| Formula | Case | Method | Remark | Infrared intensity (per cell, field normal to the surface) [km/mol] |
|---|---|---|---|---|
| α-cristobalite SiO<sub>2</sub>(101) surface with 4.9 single silanol groups per nm² | band of the rock of CH3 bonded to Si (the highest in wavenumber of 3 such; 3 modes per cell) at the reacting site before the step O-SiMe3* + AlMe3 → O-AlMe2* + SiMe4 (earlier: SiMe3(NMe2) binds at O-H and loses NMe2 as HNMe2), 1.6 nm² cell | DFT-PBEsol | not checked against measurements | 40 |
| Mo(110) (clean) | band of the W-C stretch of C bonded to O and W (mixed with the skeletal bend at C bonded to O and W; 2 modes per cell) at the reacting site after the step W(CO)6 → W(CO)5* + CO*, 1.1 nm² cell | DFT-PBEsol | not checked against measurements; the product may have lower forms | 4.8 |